DD-r²SCAN + one-dimensional multiphonon theory with HSE06 coupling predicts that Si on Hf's site in monoclinic HfO2 [P21/c] (net spin 0 μB at charge 0 and 1 μB at charge -1, in a metastable form at charge 0) (remark: one vibration describes it poorly; the carrier changes its orbital on the way; from an extrapolated curve; such values missed their lab check badly, and real capture can be far faster) has an electron capture cross section by direct multiphonon emission at 300 K for the defect in charge state 0 of 6.3e-19 cm².